DFT results

Q: What does ωB97X-D3(BJ) give for the pre-reaction complex of the gas-phase protolysis Ga(C2H5)3 + CH3C(O)OH → Ga(CH3C(O)O)(C2H5)2 + C2H6 (total electron spin 0)?
A: The molar entropy at 298 K and 1 bar referenced to the isolated reactants is -168.0 J/(mol K) and the Hirshfeld fragment charge (first reactant) is -0.19 e.

Task: estimate the ωB97X-D3(BJ) result for an intermediate complex in the ligand exchange InH(CH3)2 + BH3 → InH2(CH3) + BH2CH3 in the gas phase (S = 0, new bonds formed and old bonds not yet broken).
Answer: molar entropy at 298 K and 1 bar referenced to the isolated reactants -151.1 J/(mol K), length of the additional In-B bond between the two reactants 2.43 Å, In-B Mayer bond order (extra bond between the reactants) 0.28 and Hirshfeld fragment charge (first reactant) 0.30 e

Task: estimate the ωB97X-D3(BJ) result for the Ta(CH3)3Cl2···H pre-reaction complex for gas-phase abstraction leading to Ta(CH2)(CH3)2Cl2 + H2 (spin doublet).
Answer: molar entropy at 298 K and 1 bar referenced to the isolated reactants -55.8 J/(mol K), Hirshfeld fragment charge (first reactant) -0.02 e and Nα − Nβ on the first reactant fragment 0.04

Task: estimate the ωB97X-D3(BJ) result for the post-reaction complex of the silylation MoOCl3 + SiH2Cl2 → MoO(SiHCl2)Cl2 + HCl in the gas phase (spin doublet).
Answer: molar entropy at 298 K and 1 bar referenced to the isolated reactants -155.7 J/(mol K), Hirshfeld fragment charge (first reactant) -0.06 e and Nα − Nβ on the first reactant fragment 0.98

Q: What does ωB97X-D3(BJ) give for the reactant-complex minimum on the gas-phase potential energy surface for the oxidative addition CuI + N2H4 → Cu(NH2)2I (total electron spin 0)?
A: The molar entropy at 298 K and 1 bar referenced to the isolated reactants is -135.6 J/(mol K) and the Hirshfeld fragment charge (first reactant) is -0.22 e.

Task: estimate the ωB97X-D3(BJ) result for an intermediate complex in the ligand exchange Ga(C2H5)3 + Ga(CH3)3 → Ga(C2H5)2(CH3) + Ga(C2H5)(CH3)2 in the gas phase (off-pathway species, S = 0, with both reactant-side and product-side bonds).
Answer: molar entropy at 298 K and 1 bar referenced to the isolated reactants -198.5 J/(mol K), Ga···Ga separation in the additional bonding interaction between the two reactants 2.57 Å, MBO of the additional inter-reactant Ga–Ga bond 0.23 and Hirshfeld fragment charge (first reactant) 0.00 e

Task: estimate the ωB97X-D3(BJ) result for the gas-phase HfHI3 + SiH4 ligand-exchange product complex before dissociation into HfH2I2 and SiH3I (total electron spin 0).
Answer: molar entropy at 298 K and 1 bar referenced to the isolated reactants -127.9 J/(mol K) and Hirshfeld fragment charge (first reactant) 0.03 e

Q: What does ωB97X-D3(BJ) give for the reactant complex of the gas-phase protolysis TiCpCl3 + N2H4 → Ti(NH2NH)CpCl2 + HCl (singlet)?
A: The molar entropy at 298 K and 1 bar referenced to the isolated reactants is -204.4 J/(mol K) and the Hirshfeld fragment charge (first reactant) is -0.40 e.

Q: What does ωB97X-D3(BJ) give for an intermediate complex in the ligand exchange CuI + AlH(CH3)2 → CuH + Al(CH3)2I in the gas phase (S = 0, new bonds formed and old bonds not yet broken)?
A: The molar entropy at 298 K and 1 bar referenced to the isolated reactants is -156.4 J/(mol K), the length of the additional Cu-Al bond between the two reactants is 2.44 Å, the Cu-Al Mayer bond order (extra bond between the reactants) is 0.36 and the Hirshfeld fragment charge (first reactant) is 0.16 e.

Task: estimate the ωB97X-D3(BJ) result for an intermediate of the gas-phase ligand exchange Si(CH3)3(N(CH3)2) + SiCl(CH3)3 → SiCl(CH3)2(N(CH3)2) + Si(CH3)4 (singlet, whose only reacting bonds are the old Si-C and the new Si-C).
Answer: molar entropy at 298 K and 1 bar referenced to the isolated reactants -177.7 J/(mol K), length of the additional H-Cl bond between the two reactants 1.79 Å, H-Cl Mayer bond order (extra bond between the reactants) 0.39 and Hirshfeld fragment charge (first reactant) 0.26 e

Task: estimate the ωB97X-D3(BJ) (ωB97X-V for some structures) result for the reactant complex of the gas-phase ligand exchange Mo(N(CH3)2)4 + AlCl3 → Mo(N(CH3)2)3Cl + Al(N(CH3)2)Cl2 (singlet) (remark: spin-contaminated).
Answer: molar entropy at 298 K and 1 bar referenced to the isolated reactants -184.5 J/(mol K)

Task: estimate the ωB97X-D3(BJ) result for the product complex for the gas-phase protonolysis reaction PtF6 + CH3SH → Pt(CH3S)F5 + HF (total spin 1).
Answer: molar entropy at 298 K and 1 bar referenced to the isolated reactants -123.3 J/(mol K), length of the additional F-S bond between the two reactants 4.22 Å, F-S Mayer bond order (extra bond between the reactants) 0.15, Hirshfeld fragment charge (first reactant) -0.55 e and Nα − Nβ on the first reactant fragment 1.09

Task: estimate the ωB97X-D3(BJ) result for the Ta(CH3)3Cl2···Br pre-reaction complex for gas-phase abstraction leading to Ta(CH2)(CH3)2Cl2 + HBr (spin doublet).
Answer: molar entropy at 298 K and 1 bar referenced to the isolated reactants -123.2 J/(mol K), length of the additional Ta-Br bond between the two reactants 2.88 Å, Ta-Br Mayer bond order (extra bond between the reactants) 0.37, length of the additional Cl-Br bond between the two reactants 2.68 Å, Cl-Br Mayer bond order (extra bond between the reactants) 0.41 and Hirshfeld fragment charge (first reactant) 0.00 e

Q: What does ωB97X-D3(BJ) give for the product complex of the gas-phase ligand exchange ReCl5 + SiH2I2 → ReCl4I + SiH2ClI (triplet)?
A: The molar entropy at 298 K and 1 bar referenced to the isolated reactants is -146.6 J/(mol K), the Hirshfeld fragment charge (first reactant) is -0.18 e and the Nα − Nβ on the first reactant fragment is 1.99.

Task: estimate the ωB97X-D3(BJ) result for the reactant complex of the gas-phase ligand exchange Rh(EtCp)(cod) + AlH3 → RhH(cod) + AlH2(EtCp) (singlet; cod: 1,5-cyclooctadiene).
Answer: molar entropy at 298 K and 1 bar referenced to the isolated reactants -165.2 J/(mol K), length of the additional Rh-Al bond between the two reactants 2.77 Å, Rh-Al Mayer bond order (extra bond between the reactants) 0.32 and Hirshfeld fragment charge (first reactant) 0.36 e

Task: estimate the ωB97X-D3(BJ) result for the product complex of the gas-phase ligand exchange Ni(tmeda)Cl2 + Al(C2H5)3 → Ni(tmeda)(C2H5)Cl + Al(C2H5)2Cl (triplet; tmeda: tetramethylethylenediamine).
Answer: molar entropy at 298 K and 1 bar referenced to the isolated reactants -197.7 J/(mol K), length of the additional Cl-Al bond between the two reactants 2.25 Å, Cl-Al Mayer bond order (extra bond between the reactants) 0.70, Hirshfeld fragment charge (first reactant) 0.29 e and Nα − Nβ on the first reactant fragment 1.76

Q: What does ωB97X-D3(BJ) give for the reactant complex of the gas-phase ligand exchange TaCp(CO)4 + AlCl3 → TaCl(CO)4 + AlCpCl2 (total electron spin 0)?
A: The molar entropy at 298 K and 1 bar referenced to the isolated reactants is -177.9 J/(mol K), the length of the additional O-Al bond between the two reactants is 1.93 Å, the O-Al Mayer bond order (extra bond between the reactants) is 0.56 and the Hirshfeld fragment charge (first reactant) is 0.30 e.

Task: estimate the ωB97X-D3(BJ) result for the reactant complex of the gas-phase ligand exchange Pt(CH3)2(cod) + Al(C2H5)3 → Pt(C2H5)(CH3)(cod) + Al(C2H5)2(CH3) (singlet; cod: 1,5-cyclooctadiene).
Answer: molar entropy at 298 K and 1 bar referenced to the isolated reactants -207.5 J/(mol K), length of the additional Pt-Al bond between the two reactants 2.77 Å, Pt-Al Mayer bond order (extra bond between the reactants) 0.28 and Hirshfeld fragment charge (first reactant) 0.31 e

Task: estimate the ωB97X-D3(BJ) result for the reactant complex of the gas-phase abstraction Rh(MeCp)(chd) + OH → Rh(cyclo[CH2CHCHCHCHCH])(MeCp) + H2O (doublet; chd: 1,3-cyclohexadiene).
Answer: molar entropy at 298 K and 1 bar referenced to the isolated reactants -136.9 J/(mol K), length of the additional Rh-O bond between the two reactants 1.94 Å, Rh-O Mayer bond order (extra bond between the reactants) 0.83, Hirshfeld fragment charge (first reactant) 0.28 e and Nα − Nβ on the first reactant fragment 0.85

Q: What does ωB97X-D3(BJ) give for the gas-phase ligand-exchange product complex for Pt(acac)2 + SiCl4 → Pt(acac)Cl + SiCl3OC(CH3)(CHC(CH3)(O)) (singlet; acac: acetylacetonate)?
A: The molar entropy at 298 K and 1 bar referenced to the isolated reactants is -165.5 J/(mol K), the length of the additional Pt-Cl bond between the two reactants is 2.29 Å, the Pt-Cl Mayer bond order (extra bond between the reactants) is 0.63 and the Hirshfeld fragment charge (first reactant) is 0.28 e.

Task: estimate the ωB97X-D3(BJ) result for the precursor complex in the gas-phase ligand metathesis of HfH3I with AlH3 giving HfH4 and AlH2I (total electron spin 0).
Answer: molar entropy at 298 K and 1 bar referenced to the isolated reactants -141.9 J/(mol K), length of the additional Hf-Al bond between the two reactants 2.63 Å, Hf-Al Mayer bond order (extra bond between the reactants) 0.54, length of the additional Hf-H bond between the two reactants 2.07 Å, Hf-H Mayer bond order (extra bond between the reactants) 0.38 and length of the additional H-Al bond between the two reactants 1.65 Å

Task: estimate the ωB97X-D3(BJ) result for an intermediate of the gas-phase oxidative addition Ir(C2H4)Cp + CH4 → IrH(C2H4)(CH3)Cp (S = 0, new bonds formed and old bonds not yet broken).
Answer: molar entropy at 298 K and 1 bar referenced to the isolated reactants -134.0 J/(mol K) and Hirshfeld fragment charge (first reactant) -0.08 e

Q: What does ωB97X-D3(BJ) give for the pre-reaction complex of the gas-phase insertion PtCl2(CO)2 + GeH2 → Pt(GeH2Cl)Cl(CO)2 (total electron spin 0)?
A: The molar entropy at 298 K and 1 bar referenced to the isolated reactants is -148.1 J/(mol K) and the Hirshfeld fragment charge (first reactant) is 0.19 e.

Task: estimate the ωB97X-D3(BJ) result for the product complex for the gas-phase protonolysis reaction HfF4 + HBr → HfBrF3 + HF (total electron spin 0).
Answer: molar entropy at 298 K and 1 bar referenced to the isolated reactants -114.5 J/(mol K) and Hirshfeld fragment charge (first reactant) -0.03 e

Task: estimate the ωB97X-D3(BJ) result for the product complex of the gas-phase ligand exchange MoO2I2 + Al(N(CH3)2)3 → MoO2(N(CH3)2)I + Al(N(CH3)2)2I (total electron spin 0).
Answer: molar entropy at 298 K and 1 bar referenced to the isolated reactants -203.0 J/(mol K), length of the additional Mo-N bond between the two reactants 2.22 Å, Mo-N Mayer bond order (extra bond between the reactants) 0.57, length of the additional O-Al bond between the two reactants 1.80 Å, O-Al Mayer bond order (extra bond between the reactants) 0.78 and Hirshfeld fragment charge (first reactant) -0.19 e

Q: What does ωB97X-D3(BJ) give for the reactant complex of the gas-phase protolysis MoOF4 + (CH3)2NNH2 → MoO(CH3N(CH3)NH)F3 + HF (total electron spin 0)?
A: The molar entropy at 298 K and 1 bar referenced to the isolated reactants is -174.6 J/(mol K) and the Hirshfeld fragment charge (first reactant) is -0.14 e.

Task: estimate the ωB97X-D3(BJ) result for the reactant complex of the gas-phase oxidative addition Cu(hfac) + HCl → CuH(hfac)Cl (singlet; hfac: hexafluoroacetylacetonate).
Answer: molar entropy at 298 K and 1 bar referenced to the isolated reactants -123.5 J/(mol K) and Hirshfeld fragment charge (first reactant) -0.18 e

Task: estimate the ωB97X-D3(BJ) result for the product complex of the gas-phase protolysis NbCp(CO)4 + HI → NbI(CO)4 + CpH (singlet).
Answer: molar entropy at 298 K and 1 bar referenced to the isolated reactants -153.9 J/(mol K) and Hirshfeld fragment charge (first reactant) 0.23 e

Task: estimate the ωB97X-D3(BJ) result for the product complex of the gas-phase abstraction Mo(PhMe)2 + OH → Mo(cyclo[C(CH2)CHCHCHCHCH])(PhMe) + H2O (spin doublet).
Answer: molar entropy at 298 K and 1 bar referenced to the isolated reactants -112.4 J/(mol K), Hirshfeld fragment charge (first reactant) 0.16 e and Nα − Nβ on the first reactant fragment 1.00

Q: What does ωB97X-D3(BJ) give for the gas-phase SiH2I2 + In(CH3)3 ligand-exchange product complex before dissociation into SiHI2CH3 and InH(CH3)2 (total electron spin 0)?
A: The molar entropy at 298 K and 1 bar referenced to the isolated reactants is -172.2 J/(mol K), the length of the additional I-In bond between the two reactants is 3.04 Å, the I-In Mayer bond order (extra bond between the reactants) is 0.26 and the Hirshfeld fragment charge (first reactant) is 0.04 e.

Q: What does ωB97X-D3(BJ) give for the reactant complex of the gas-phase abstraction TaH3Cp2 + O → TaH2Cp2 + OH (total spin 1)?
A: The molar entropy at 298 K and 1 bar referenced to the isolated reactants is -116.1 J/(mol K), the length of the additional Ta-O bond between the two reactants is 2.09 Å, the Ta-O Mayer bond order (extra bond between the reactants) is 0.83, the Hirshfeld fragment charge (first reactant) is 0.32 e and the Nα − Nβ on the first reactant fragment is 1.07.

Q: What does ωB97X-D3(BJ) give for the reactant complex of the gas-phase ligand exchange MoF5 + SiH3N(CH3)2 → Mo(N(CH3)2)F4 + SiH3F (doublet)?
A: The molar entropy at 298 K and 1 bar referenced to the isolated reactants is -200.7 J/(mol K), the Hirshfeld fragment charge (first reactant) is -0.22 e and the Nα − Nβ on the first reactant fragment is 0.98.